First-principles data

Q: What does PBEsol give for a (100)-oriented surface of TaV₂Co₅ (I4/mmm) (5.4-Å-thick slab)?
A: The surface energy is 3.21 J/m².

Q: What does LDA give for a (101)-oriented surface of Ti₄CoBi₂ (I4/mcm) (4.4-Å-thick slab) (remark: doubtful: it includes the strain energy of another functional's geometry)?
A: The surface energy is 1.66 J/m².